Calculated properties

According to r2SCAN, Ru₂NpSi in Fm-3m, no. 225 has a ΔHf of -0.44 eV/atom. According to r2SCAN+U, Mn₄MgO₈ in Imm2, no. 44 has a ΔHf of -2.06 eV/atom. At the vdW-DF3-opt2 level, Mg4O3F2 in P-3m1 shows a ΔHf of -3.14 eV/atom. According to PBE, OsHf₂B₂ in P4/mbm, no. 127 (no spin) has a ΔHf of -0.80 eV/atom.